First-principles data

rev-vdW-DF2 run on Sb adatom defect in free-standing monolayer MoS2 (2H phase) (remark: not checked against measurements) finished: binding energy of the free neutral atom to the sheet (positive if bound) = 0.50 eV
r2SCAN+rVV10 run on potassium adatom on free-standing single-layer 1T-ZrS2 (remark: depends on the cell's size; not checked against measurements) finished: binding energy of the free neutral atom to the sheet (positive if bound) = 3.09 eV
rev-vdW-DF2 run on titanium adatom on free-standing single-layer 1T-SnSe2 (remark: depends on the cell's size; the same atoms are lower as another defect; not checked against measurements) finished: binding energy of the free neutral atom to the sheet (positive if bound) = 6.66 eV
HSE06 run on single-atom H adsorbate on free-standing puckered GeS monolayer (remark: not checked against measurements) finished: binding energy of the free neutral atom to the sheet (positive if bound) = 1.04 eV
HSE06 run on an adatom of In on free-standing monolayer 1T-PtSe2 (remark: not checked against measurements) finished: binding energy of the free neutral atom to the sheet (positive if bound) = 1.41 eV
rev-vdW-DF2 run on fluorine adatom on free-standing single-layer 1T-HfSe2 (remark: depends on the cell's size; not checked against measurements) finished: binding energy of the free neutral atom to the sheet (positive if bound) = 3.58 eV
HSE06 run on an adatom of Ni on free-standing monolayer 2H-WSe2 (remark: not checked against measurements) finished: binding energy of the free neutral atom to the sheet (positive if bound) = 1.35 eV
r2SCAN+rVV10 run on interstitial Mo atom located within the sheet of suspended single-layer Janus 2H-MoSSe (remark: the same atoms are lower as another defect; not checked against measurements) finished: binding energy of the free neutral atom to the sheet (positive if bound) = 1.55 eV
HSE06 run on adatom of Pd on free-standing pentagonal monolayer PdS2 (remark: not checked against measurements) finished: binding energy of the free neutral atom to the sheet (positive if bound) = 1.60 eV
r2SCAN+rVV10 run on Ti adatom on a freestanding SnO monolayer (remark: the same atoms are lower as another defect; not checked against measurements) finished: binding energy of the free neutral atom to the sheet (positive if bound) = 2.88 eV
r2SCAN+rVV10 run on an adatom of S on the Se face on free-standing monolayer WSSe (Janus 2H) (remark: the same atoms are lower as another defect; not checked against measurements) finished: binding energy of the free neutral atom to the sheet (positive if bound) = 1.60 eV
HSE06 run on single-atom Ti adsorbate on free-standing puckered SnS monolayer (remark: the same atoms are lower as another defect; depends on the cell's size; not checked against measurements) finished: binding energy of the free neutral atom to the sheet (positive if bound) = 2.54 eV
HSE06 run on interstitial cobalt within the layer of free-standing single-layer 2H-WS2 (remark: the same atoms are lower as another defect; not checked against measurements) finished: binding energy of the free neutral atom to the sheet (positive if bound) = -3.02 eV
HSE06 run on interstitial cobalt within the layer of free-standing single-layer 2H-MoTe2 (remark: not checked against measurements) finished: binding energy of the free neutral atom to the sheet (positive if bound) = 1.79 eV
HSE06 run on sulfur adatom on free-standing single-layer 1T-PtS2 (remark: depends on the cell's size; not checked against measurements) finished: binding energy of the free neutral atom to the sheet (positive if bound) = 2.10 eV
r2SCAN+rVV10 run on N adatom on free-standing phosphorene (remark: the same atoms are lower as another defect; not checked against measurements) finished: binding energy of the free neutral atom to the sheet (positive if bound) = 3.38 eV